- (110) MnRh$_2$Al$_3$ surface (P4/mmm, tetragonal), 8.3 Å slab: r2SCAN (remark: doubtful) work function 4.76 eV
- (11$\bar{2}$0) AlSnO$_3$ surface (P$\bar{3}$1m, trigonal), 5.0 Å slab: HISS (remark: doubtful: it includes the strain energy of another functional's geometry) surface energy 1.11 J/m2
- ordered In$_{0.5}$Ga$_{0.5}$As$_{0.75}$Sb$_{0.25}$ (Fmm2, orthorhombic), Si$_{Sb}$ defect, site fraction 1/4: PBEsol substitution energy 0.88 eV
- Cd6SSeTe4 (P3m1), P substituting for Te (site 3 of 4), 1 in 12: HSE06 (remark: doubtful) calculated widest gap near the Fermi level 0.918 eV
- (001) NbGa surface (I4$_1$/amd, tetragonal), 19.7 Å slab: r2SCAN+D3(BJ)-ATM work function 4.01 eV
- (10$\bar{1}$0) IrNi$_5$ surface (P$\bar{6}$2m, hexagonal), 7.5 Å slab: HSE06 (remark: doubtful: it includes the strain energy of another functional's geometry) surface energy 1.52 J/m2
- Ba3MgAg2 (P4/mmm), (110) surface, 5.7 Å film: HSE06 calculated band gap 0.00 eV
- HfWTi$_2$O$_8$ (C222, orthorhombic), neutral V$_{Ti}$ defect, 36-atom simulation cell: LDA density of states within about 0.4 eV of the Fermi level 0.374 states/eV per atom, spin polarisation near the Fermi level 8.51 %, net spin moment of the cell 0.532 μB, largest spin moment on one atom 0.206 μB